[r²SCAN+D3(BJ)-ATM] MgZr3N (Pmmm): D(E) averaged from about 0.4 eV below to about 0.4 eV above E_F = 0.568 states/eV per atom